crystal	symmetry	case	method	remark	result
β-phase Si3N4(10-10) with 4.5 NH2 and 4.5 NH per square nanometre and O3 adsorbed on it	-	coverage 0.76 per nm², reacted: split into NOH2 (with NH2 from the surface, unbound) and O2 (on Si), 1 O-O bond opened	rev-vdW-DF2//r2SCAN+rVV10	not checked against measurements; other products may be lower	reactive adsorption energy from the gas (negative if exothermic) -1.44 eV
the reaction Ni(CH3CH(CH3)NC(CH3)NC(CH3)CH3)* → Ni* + CH3CH(CH3)NC(CH3)NC(CH3)CH3* on Al-terminated NiAl(100)	-	-	harmonic transition-state theory on RPBE//rev-vdW-DF2	an earlier saddle may be higher	log10 of the forward rate constant in s⁻¹ (200 °C) -0.2; log10 of the forward rate constant in s⁻¹ (300 °C) 2.0; log10 of the forward rate constant in s⁻¹ (400 °C) 3.5; log10 of the backward rate constant in s⁻¹ (300 °C, per site at unit coverages) -0.1
PtAl2	Fm-3m	free-standing 1.67 nm thick (100) film, 11 atomic layers, both faces Al-terminated, 300 K, current along [011], by projection on atomic spheres	r2SCAN	-	share of the ballistic conductance (layer 1 from the top, Al) 5.5 %; share of the ballistic conductance (layer 2 from the top, Pt) 12.0 %; share of the ballistic conductance (layer 3 from the top, Al) 5.0 %; share of the ballistic conductance (layer 4 from the top, Pt) 13.9 %; share of the ballistic conductance (layer 5 from the top, Al) 5.9 %; share of the ballistic conductance (layer 6 from the top, Pt) 15.4 %
singly coordinated O with a dangling bond, bonded to one Si, near the SiO2/Si(001) interface, interface model 3	-	5.3 Å into the amorphous SiO2 from interface 1, total charge 0, reaction: O-H + H′2 → O-H′ + HH′	HISS	one path at one site in one model; the same calculation in HSE06 missed its lab check	energy of the initial state relative to the neutral passivated site alone and H2 in the gas 0.12 eV; energy of the transition state relative to the neutral passivated site alone and H2 in the gas 3.15 eV
O-vacancy–2H complex near the interface of an orthorhombic Hf0.5Zr0.5O2(100) layer on amorphous SiO2	-	1.8 Å into the orthorhombic Hf0.5Zr0.5O2 from interface 1	TASK	one site in one model; a metastable level in HSE06; the passivant doesn't stay bonded at the defect; the defect moves or rebonds away from this site; a nearby site is lower; a lower state of another sort isn't counted; the same calculation in HSE06 missed its lab check	transition level above valence band of orthorhombic Hf0.5Zr0.5O2 (+4/+2) 3.33 eV
pristine Pt(111)	-	Ta atom (in Cl4Ta; bonded to 4 Cl, and to 3 Pt of the surface) of the adsorbed product of the step TaCl5 → TaCl4* + Cl*, coverage 0.94 per nm²	PBEsol ΔSCF on r2SCAN+rVV10 geometries	not checked against measurements; the program warned about the relaxation's electronic state; the product may have lower forms; less sure for a transition metal in a compound	core-level Ta 4f7/2 binding-energy shift (relative to Ta bonded to 5 Cl in gaseous TaCl5, after adding the adsorbate-free surface's work function) -3.02 eV
rocksalt PbSe	-	erbium incorporated on the lead sublattice	DD-RSH-CAM	a further charge may be stable; this method missed its lab check	highest stable charge 1 e; lowest stable charge 0.00 e
H-covered 2×1 reconstruction of diamond(001)	-	reaction Cl(g) + H* → HCl(g) (abstraction by a radical) at a surface C atom, 1.01 nm² cell	HSE06-D3(BJ)//r2SCAN+rVV10	r2SCAN+rVV10 missed its lab check on barriers; no saddle was found	activation barrier (from the adsorbed state) 0.66 eV
pre-reaction complex of the gas-phase protolysis Hf(CH3O)2(OH)2 + H2O → Hf(CH3O)(OH)3 + CH3OH	-	singlet	ωB97X-D3(BJ)	-	Hf-O distance (bond that the reaction breaks) 1.99 Å; Hf-O Mayer bond order (bond that the reaction breaks) 0.88; H-O distance (bond that the reaction breaks) 0.97 Å; H-O Mayer bond order (bond that the reaction breaks) 0.95; Hf-O distance (bond that the reaction forms) 2.41 Å; Hf-O Mayer bond order (bond that the reaction forms) 0.32
amorphous GaZnO_x (Ga/Zn = 5/1)	-	Ga atom (neighbours O at 1.87, 1.89 and 1.94 Å; H at 1.54 Å; nearest metal Ga at 3.04 Å; 1.54 Å from the defect) at an O vacancy with one H 2.0 Å away (charge -1; as H on metal; the missing O was bonded to 3 Ga; the metals nearest to the vacant site are Ga at 1.2 Å, Ga at 1.5 Å, Ga at 2.9 Å, Ga at 3.3 Å and Ga at 3.5 Å)	LAK ΔSCF on r2SCAN geometries	not checked against measurements; a learned potential made the glass; metals trap two of the electrons; includes a lasting rearrangement of the glass; without the cell's charged background, about 0.2 eV higher per unit of positive charge	core-level Ga 2p binding-energy shift (relative to its element's mean in the defect-free film) -0.07 eV
(10-10) surface of GaN with one NH2 group bound to each outermost gallium atom and one hydrogen atom to each outermost nitrogen atom	-	surface Ga atom (bonded to 3 N, and to S of the adsorbate; 1.8 Å below the adsorbate-free surface's top heavy atom) beside the adsorbed product of the step NH2* + H2S → SH* + NH3, coverage 1.01 per nm²	PBEsol ΔSCF on r2SCAN+rVV10 geometries	its lab check passed, but had no case like this; its calibration, in a metal, may not carry over; the product may have lower forms	core-level Ga 2p3/2 binding energy (from the vacuum level of the adsorbate-free surface, calibrated to one measured line) 1121.10 eV
NH2 adsorbed on the Mo(321) surface precovered with 2.7 × 10^14 CH2CHCH2/cm²	-	1.11 nm² cell	rev-vdW-DF2	-	net Bader charge on the adsorbate -0.53 e; work function change on adsorption -0.16 eV; highest harmonic wavenumber of the adsorbate 3412 cm-1
low-density a-InGaZnO4 (ρ = 5.24 g/cm³)	-	Zn atom (neighbours O at 1.86 and 2.00 Å; H at 1.64 Å; nearest metal Ga at 2.74 Å; 1.59 Å from the defect) at an O vacancy holding one H (charge 0; as H on metal; the missing O was bonded to 2 Ga and 1 Zn; nearest metals Zn at 1.6 Å, Ga at 1.9 Å, Ga at 2.7 Å, Zn at 2.8 Å and Zn at 3.6 Å)	LAK on r2SCAN geometries	not checked against measurements; a learned potential made the glass; the isotropic part lacks core polarization; this form is never the stable one in HSE06	isotropic ⁶⁷Zn hyperfine coupling -4.8 MHz; principal ⁶⁷Zn hyperfine value (smallest in size) -12.6 MHz; principal ⁶⁷Zn hyperfine value (middle in size) 13.7 MHz; principal ⁶⁷Zn hyperfine value (largest in size) -15.6 MHz
rhombohedral YOF	R-3m	Cr on Y's site	G₀W₀@r2SCAN + r2SCAN relaxation energies	less sure for a partly filled d or f shell; the carriers may be the host's own; a charge may not be stable; the host's gap may be too narrow; not converged with the cell's size; not checked against measurements	transition level above valence band (+3/+2) 1.10 eV
tungsten carbide	#187	free-standing 0.71 nm thick (0001) film, 5 atomic layers, both faces W-terminated, with 6.8 Cl atoms/nm² adsorbed in an ordered layer on the top face, 300 K, current along [11-20]	r2SCAN	not checked against measurements; the adsorbed atoms are so close that they probably repel and overlap	ballistic conductance per width (Fermi level shifted by -0.2 eV) 4.18 G₀/nm; ballistic conductance per width (Fermi level shifted by -0.1 eV) 4.32 G₀/nm; ballistic conductance per width (Fermi level shifted by +0.1 eV) 4.51 G₀/nm; ballistic conductance per width (Fermi level shifted by +0.2 eV) 4.18 G₀/nm
amorphous SiO2 (4.1 F nm⁻²)	-	ligand transfer F* + SiHCl(CH3)2 → H* + SiFCl(CH3)2, which hands H to a top Si atom (originally bonded to 3 O and 1 F), 1.45 nm² cell	ωB97M-V//r2SCAN+rVV10	r2SCAN+rVV10 missed its lab check on barriers; one patch of a glass that a learned potential made; the surface is metastable, as it has a lower form	activation barrier (from the adsorbed state) 1.93 eV; transition-state energy (relative to the separated reactants) 1.40 eV; reverse barrier (from the adsorbed products) 1.89 eV; overall barrier (largest rise from any state to a later one, desorption included) 1.93 eV